With PBEsol, we obtain for tetragonal MgZnTe$_{2}$ (space group #115) a softest optical mode frequency at q = 0 (negative if unstable) of 52.90 cm^-1, a lattice thermal conductivity (κ$_{xx}$ + κ$_{yy}$ + κ$_{zz}$)/3 at 300 K of 9.737 W/(m·K), a κ$_{lat}$ ⊥ c at 300 K of 10.34 W/(m·K), a phonon thermal conductivity along the c-axis at 300 K of 8.528 W/(m·K) and a κ$_{l}$,avg (300 K, no isotope scattering) of 10.07 W/(m·K).

With r²SCAN, we obtain for WC-type NbN (space group #187) a softest optical mode frequency at q = 0 (negative if unstable) of 520.9 cm^-1.